DFT results

Within r2SCAN on HSE06 geometries, Sc at an interstitial site in silicon-I (charge 0, spin 3/2, about Td symmetry, nucleus: Si with 4 Si at 2.32 to 2.45 Å and 1 Sc at 2.51 Å, 2.51 Å from the atom with the most spin, mean of 4 alike) (remark: the ground state is unsure; sensitive to the k-mesh; the isotropic part lacks core polarization) is found to have an isotropic ²⁹Si hyperfine coupling a of -15.1 MHz and an axial ²⁹Si hyperfine coupling b (A∥ = a + 2b) of -1.40 MHz.